Calculated properties

At the DFT-HSE06 level, monoclinic Al₂Ga₄O₉ [C2/m] shows a formation energy from the elements of -2.4 eV atom⁻¹.